Sn2Cd2Sb3As (space group C2), temperature: 300 by Boltzmann equation in the hybrid HSE06 (remark: without scattering by electrons) => mean lattice thermal conductivity at 300 K by the Boltzmann equation in HSE06 5.43 W/(m K), lattice thermal conductivity in its worst direction at 300 K by the Boltzmann equation in HSE06 5.23 W/(m K), ratio of the best direction's lattice thermal conductivity to the worst's at 300 K by the Boltzmann equation in HSE06 1.08
chalcopyrite SnMgP2, temperature: 300 by Boltzmann equation in the hybrid HSE06 => mean lattice thermal conductivity at 300 K by the Boltzmann equation in HSE06 20.25 W/(m K), lattice thermal conductivity in its worst direction at 300 K by the Boltzmann equation in HSE06 19.15 W/(m K), ratio of the best direction's lattice thermal conductivity to the worst's at 300 K by the Boltzmann equation in HSE06 1.17, mean width of the phonons, as a share of their frequency, at 300 K by the Boltzmann equation in HSE06 0.72 %, share of the lattice thermal conductivity that is tunnelling between modes at 300 K by the Boltzmann equation in HSE06 0.63 %
Al4CO4 (aluminum tetraoxycarbide) (space group Cmc21), temperature: 300 by Boltzmann equation in the hybrid HSE06 => mean lattice thermal conductivity at 300 K by the Boltzmann equation in HSE06 48.55 W/(m K), lattice thermal conductivity in its worst direction at 300 K by the Boltzmann equation in HSE06 37.91 W/(m K), ratio of the best direction's lattice thermal conductivity to the worst's at 300 K by the Boltzmann equation in HSE06 1.60, mean width of the phonons, as a share of their frequency, at 300 K by the Boltzmann equation in HSE06 0.40 %, share of the lattice thermal conductivity that is tunnelling between modes at 300 K by the Boltzmann equation in HSE06 1.00 %
ScSbS3 (space group P21/m), temperature: 300 by Boltzmann equation in the hybrid HSE06+D3 => mean lattice thermal conductivity at 300 K by the Boltzmann equation in HSE06 5.98 W/(m K), lattice thermal conductivity in its worst direction at 300 K by the Boltzmann equation in HSE06 1.85 W/(m K), ratio of the best direction's lattice thermal conductivity to the worst's at 300 K by the Boltzmann equation in HSE06 5.44, mean width of the phonons, as a share of their frequency, at 300 K by the Boltzmann equation in HSE06 1.42 %, share of the lattice thermal conductivity that is tunnelling between modes at 300 K by the Boltzmann equation in HSE06 3.31 %
ZrCa2O4 (space group Pbam), temperature: 300 by Boltzmann equation in the hybrid HSE06 => mean lattice thermal conductivity at 300 K by the Boltzmann equation in HSE06 8.40 W/(m K), lattice thermal conductivity in its worst direction at 300 K by the Boltzmann equation in HSE06 6.04 W/(m K), ratio of the best direction's lattice thermal conductivity to the worst's at 300 K by the Boltzmann equation in HSE06 2.13, mean width of the phonons, as a share of their frequency, at 300 K by the Boltzmann equation in HSE06 2.17 %, share of the lattice thermal conductivity that is tunnelling between modes at 300 K by the Boltzmann equation in HSE06 5.53 %
Mg2InPN4 (space group Pmn21), temperature: 300 by Boltzmann equation in the hybrid HSE06 => mean lattice thermal conductivity at 300 K by the Boltzmann equation in HSE06 31.61 W/(m K), lattice thermal conductivity in its worst direction at 300 K by the Boltzmann equation in HSE06 25.75 W/(m K), ratio of the best direction's lattice thermal conductivity to the worst's at 300 K by the Boltzmann equation in HSE06 1.35, mean width of the phonons, as a share of their frequency, at 300 K by the Boltzmann equation in HSE06 0.58 %, share of the lattice thermal conductivity that is tunnelling between modes at 300 K by the Boltzmann equation in HSE06 0.56 %
rock-salt SrO (space group Fm-3m), temperature: 300 by Boltzmann equation in the hybrid HSE06 => mean lattice thermal conductivity at 300 K by the Boltzmann equation in HSE06 11.65 W/(m K), lattice thermal conductivity in its worst direction at 300 K by the Boltzmann equation in HSE06 11.65 W/(m K), ratio of the best direction's lattice thermal conductivity to the worst's at 300 K by the Boltzmann equation in HSE06 1.00, mean width of the phonons, as a share of their frequency, at 300 K by the Boltzmann equation in HSE06 2.99 %, share of the lattice thermal conductivity that is tunnelling between modes at 300 K by the Boltzmann equation in HSE06 1.00 % [experiment: thermal conductivity = 10 W/(m K) (ceramic, 298 K)]
tetragonal spinel trimanganese tetraoxide, temperature: 300 by Boltzmann equation in the hybrid HSE06 (remark: without scattering by spins) => mean lattice thermal conductivity at 300 K by the Boltzmann equation in HSE06 12.98 W/(m K), lattice thermal conductivity in its worst direction at 300 K by the Boltzmann equation in HSE06 7.91 W/(m K), ratio of the best direction's lattice thermal conductivity to the worst's at 300 K by the Boltzmann equation in HSE06 1.96 [experiment: thermal conductivity = 7.23 W/(m K) (ceramic, 310.9 K, bulk density 4.21 g/cm3)]
CdTiO3 (cadmium titanium oxide) (space group Pna21), temperature: 300 by Boltzmann equation in the hybrid HSE06 => mean lattice thermal conductivity at 300 K by the Boltzmann equation in HSE06 3.17 W/(m K), lattice thermal conductivity in its worst direction at 300 K by the Boltzmann equation in HSE06 2.68 W/(m K), ratio of the best direction's lattice thermal conductivity to the worst's at 300 K by the Boltzmann equation in HSE06 1.30, mean width of the phonons, as a share of their frequency, at 300 K by the Boltzmann equation in HSE06 5.03 %, share of the lattice thermal conductivity that is tunnelling between modes at 300 K by the Boltzmann equation in HSE06 32.18 %
SnHgCuAgS4 (space group I-4), temperature: 300 by Boltzmann equation in the hybrid HSE06 => mean lattice thermal conductivity at 300 K by the Boltzmann equation in HSE06 1.45 W/(m K), lattice thermal conductivity in its worst direction at 300 K by the Boltzmann equation in HSE06 1.28 W/(m K), ratio of the best direction's lattice thermal conductivity to the worst's at 300 K by the Boltzmann equation in HSE06 1.19, mean width of the phonons, as a share of their frequency, at 300 K by the Boltzmann equation in HSE06 3.80 %, share of the lattice thermal conductivity that is tunnelling between modes at 300 K by the Boltzmann equation in HSE06 7.45 %
zircon-type yttrium orthovanadate, temperature: 300 by Boltzmann equation in the hybrid HSE06 => mean lattice thermal conductivity at 300 K by the Boltzmann equation in HSE06 8.91 W/(m K), lattice thermal conductivity in its worst direction at 300 K by the Boltzmann equation in HSE06 7.68 W/(m K), ratio of the best direction's lattice thermal conductivity to the worst's at 300 K by the Boltzmann equation in HSE06 1.48, mean width of the phonons, as a share of their frequency, at 300 K by the Boltzmann equation in HSE06 1.88 % [experiment: thermal conductivity = 9.6 W/(m K) (zircon, single crystal, along a, 300 K, undoped)]
Mg2HgSe3 (space group Cc), temperature: 300 by Boltzmann equation in the hybrid HSE06 => mean lattice thermal conductivity at 300 K by the Boltzmann equation in HSE06 1.84 W/(m K), lattice thermal conductivity in its worst direction at 300 K by the Boltzmann equation in HSE06 1.58 W/(m K), ratio of the best direction's lattice thermal conductivity to the worst's at 300 K by the Boltzmann equation in HSE06 1.33, mean width of the phonons, as a share of their frequency, at 300 K by the Boltzmann equation in HSE06 2.23 %
ordered InAs0.25P0.75 (space group I-42m), temperature: 300 by Boltzmann equation in the hybrid HSE06 => mean lattice thermal conductivity at 300 K by the Boltzmann equation in HSE06 46.02 W/(m K), lattice thermal conductivity in HSE06 at 300 K in the worst direction 45.3 W/(m K), ratio of the best direction's lattice thermal conductivity to the worst's at 300 K by the Boltzmann equation in HSE06 1.02, mean width of the phonons, as a share of their frequency, at 300 K by the Boltzmann equation in HSE06 0.63 %, share of the lattice thermal conductivity that is tunnelling between modes at 300 K by the Boltzmann equation in HSE06 0.28 %
BiAc3O7 (space group Cmcm), temperature: 300 by Boltzmann equation in the hybrid HSE06 => mean lattice thermal conductivity at 300 K by the Boltzmann equation in HSE06 2.25 W/(m K), lattice thermal conductivity in its worst direction at 300 K by the Boltzmann equation in HSE06 1.72 W/(m K), ratio of the best direction's lattice thermal conductivity to the worst's at 300 K by the Boltzmann equation in HSE06 1.74, mean width of the phonons, as a share of their frequency, at 300 K by the Boltzmann equation in HSE06 5.38 %, share of the lattice thermal conductivity that is tunnelling between modes at 300 K by the Boltzmann equation in HSE06 18.10 %
RuMo2Se4 (space group P-1), temperature: 300 by Boltzmann equation in the hybrid HSE06 => mean lattice thermal conductivity at 300 K by the Boltzmann equation in HSE06 9.91 W/(m K), lattice thermal conductivity in its worst direction at 300 K by the Boltzmann equation in HSE06 8.82 W/(m K), ratio of the best direction's lattice thermal conductivity to the worst's at 300 K by the Boltzmann equation in HSE06 1.22, mean width of the phonons, as a share of their frequency, at 300 K by the Boltzmann equation in HSE06 0.53 %, share of the lattice thermal conductivity that is tunnelling between modes at 300 K by the Boltzmann equation in HSE06 0.69 %
BaCuAsO4F (space group P212121), temperature: 300 by Boltzmann equation in the hybrid HSE06 (remark: without scattering by spins) => mean lattice thermal conductivity at 300 K by the Boltzmann equation in HSE06 1.01 W/(m K), lattice thermal conductivity in its worst direction at 300 K by the Boltzmann equation in HSE06 0.79 W/(m K), ratio of the best direction's lattice thermal conductivity to the worst's at 300 K by the Boltzmann equation in HSE06 1.43
Ca4YO(BO3)3 (space group Cm), temperature: 300 by Boltzmann equation in the hybrid HSE06 => mean lattice thermal conductivity at 300 K by the Boltzmann equation in HSE06 1.85 W/(m K), lattice thermal conductivity in its worst direction at 300 K by the Boltzmann equation in HSE06 1.66 W/(m K), ratio of the best direction's lattice thermal conductivity to the worst's at 300 K by the Boltzmann equation in HSE06 1.35, mean width of the phonons, as a share of their frequency, at 300 K by the Boltzmann equation in HSE06 5.30 %, share of the lattice thermal conductivity that is tunnelling between modes at 300 K by the Boltzmann equation in HSE06 33.00 % [experiment: thermal conductivity = 3.01 W/(m K) (single crystal, along Z, 293 K, along dielectric axis Z)]
Cu2BaO2 (space group I41/amd), temperature: 300 by Boltzmann equation in the hybrid HSE06 => mean lattice thermal conductivity at 300 K by the Boltzmann equation in HSE06 2.51 W/(m K), lattice thermal conductivity in its worst direction at 300 K by the Boltzmann equation in HSE06 1.84 W/(m K), ratio of the best direction's lattice thermal conductivity to the worst's at 300 K by the Boltzmann equation in HSE06 1.55, mean width of the phonons, as a share of their frequency, at 300 K by the Boltzmann equation in HSE06 4.71 %, share of the lattice thermal conductivity that is tunnelling between modes at 300 K by the Boltzmann equation in HSE06 12.91 %
V3SCl7 (space group P3m1), temperature: 300 by Boltzmann equation in the hybrid HSE06+D3 (remark: without scattering by spins) => mean lattice thermal conductivity at 300 K by the Boltzmann equation in HSE06 4.28 W/(m K), lattice thermal conductivity in its worst direction at 300 K by the Boltzmann equation in HSE06 1.61 W/(m K), ratio of the best direction's lattice thermal conductivity to the worst's at 300 K by the Boltzmann equation in HSE06 3.50
ZrSeS (space group P3m1), temperature: 300 by Boltzmann equation in the hybrid HSE06+D3 (remark: relaxed again to a volume 8% smaller than its try's) => mean lattice thermal conductivity at 300 K by the Boltzmann equation in HSE06 10.65 W/(m K), lattice thermal conductivity in its worst direction at 300 K by the Boltzmann equation in HSE06 4.32 W/(m K), ratio of the best direction's lattice thermal conductivity to the worst's at 300 K by the Boltzmann equation in HSE06 3.19, mean width of the phonons, as a share of their frequency, at 300 K by the Boltzmann equation in HSE06 1.86 %, share of the lattice thermal conductivity that is tunnelling between modes at 300 K by the Boltzmann equation in HSE06 0.70 %
NbCuO3F (space group P-1), temperature: 300 by Boltzmann equation in the hybrid HSE06 (remark: without scattering by spins) => mean lattice thermal conductivity at 300 K by the Boltzmann equation in HSE06 5.47 W/(m K), lattice thermal conductivity in its worst direction at 300 K by the Boltzmann equation in HSE06 2.38 W/(m K), ratio of the best direction's lattice thermal conductivity to the worst's at 300 K by the Boltzmann equation in HSE06 3.07
HgCaO2 (space group R-3m), temperature: 300 by Boltzmann equation in the hybrid HSE06 => mean lattice thermal conductivity at 300 K by the Boltzmann equation in HSE06 13.92 W/(m K), lattice thermal conductivity in its worst direction at 300 K by the Boltzmann equation in HSE06 11.66 W/(m K), ratio of the best direction's lattice thermal conductivity to the worst's at 300 K by the Boltzmann equation in HSE06 1.58, mean width of the phonons, as a share of their frequency, at 300 K by the Boltzmann equation in HSE06 2.10 %, share of the lattice thermal conductivity that is tunnelling between modes at 300 K by the Boltzmann equation in HSE06 1.23 %
MgAg2SiSeS3 (space group Cm), temperature: 300 by Boltzmann equation in the hybrid HSE06 => mean lattice thermal conductivity at 300 K by the Boltzmann equation in HSE06 1.28 W/(m K), lattice thermal conductivity in its worst direction at 300 K by the Boltzmann equation in HSE06 1.08 W/(m K), ratio of the best direction's lattice thermal conductivity to the worst's at 300 K by the Boltzmann equation in HSE06 1.43, mean width of the phonons, as a share of their frequency, at 300 K by the Boltzmann equation in HSE06 4.24 %, share of the lattice thermal conductivity that is tunnelling between modes at 300 K by the Boltzmann equation in HSE06 11.96 %
WTiNiO6 (space group P42nm), temperature: 300, grain: 50 by Boltzmann equation in the hybrid HSE06 (remark: without scattering by spins) => mean lattice thermal conductivity at 300 K by the Boltzmann equation in HSE06 4.68 W/(m K), lattice thermal conductivity in its worst direction at 300 K by the Boltzmann equation in HSE06 4.20 W/(m K), ratio of the best direction's lattice thermal conductivity to the worst's at 300 K by the Boltzmann equation in HSE06 1.28, mean lattice thermal conductivity in HSE06 at 300 K in grains of 50 nm 2.8 W/(m K)